Computed values

HfSeH2 [R3m] was studied in DFT-LDA, where its elastic constant C33 equals 282.0 GPa, its elastic constant C44 equals 60.85 GPa, its Poisson's ratio (Hill average) equals 0.237, its longitudinal speed of sound in a polycrystal equals 4.968 km/s, its transverse speed of sound in a polycrystal equals 2.915 km/s and its elastic Debye temperature equals 427.6 K. tetradymite-type Hf2PTe2 [R-3m] was studied in rVV10, where its elastic constant C33 equals 54.64 GPa, its elastic constant C44 equals 17.27 GPa and its Poisson's ratio (Hill average) equals 0.249.